[r²SCAN+U] orthorhombic KCr2F6 [I212121, no. 24]: largest atomic moment = 2.78 μB, magnetisation = 0.00 T, lead of parallel spins over the best other order = -6 meV per magnetic atom
[r²SCAN] orthorhombic Y3Fe2AlSi2 [Cmcm, no. 63]: largest atomic moment = 2.51 μB, magnetisation = 0.00 T, size of the spin polarisation at Fermi level = 0.0 %, lead of parallel spins over the best other order = -48 meV per magnetic atom
[r²SCAN] trigonal ordered MnSe0.25S0.75 [P3m1, no. 156]: largest atomic moment = 4.17 μB, magnetisation = 0.00 T, lead of parallel spins over the best other order = -161 meV per magnetic atom
[r²SCAN] monoclinic Li2AgF6 [P21/c, no. 14] (remark: the magnetic order is undecided): largest atomic moment = 0.39 μB, magnetisation = 0.12 T, lead of parallel spins over the best other order = 0.5 meV per magnetic atom
[GGA-PBE] Cs2CrI4 [P21/m]: largest atomic moment = 3.51 μB, magnetisation = 0.13 T, lead of parallel spins over the best other order = 0.0 meV per magnetic atom
[r²SCAN] hexagonal ScCo4Pd [P63mc, no. 186]: largest atomic moment = 1.97 μB, magnetisation = 1.02 T, size of the spin polarisation at Fermi level = 54 %, lead of parallel spins over the best other order = 109 meV per magnetic atom
[r²SCAN+U] triclinic Ni7In2Si8O26 [P1, no. 1] (remark: the magnetic order is undecided): largest atomic moment = 1.72 μB, magnetisation = 0.05 T
[r²SCAN+U] trigonal Mn2MoO6 [P312, no. 149]: largest atomic moment = 4.20 μB, magnetisation = 0.24 T, lead of parallel spins over the best other order = -9 meV per magnetic atom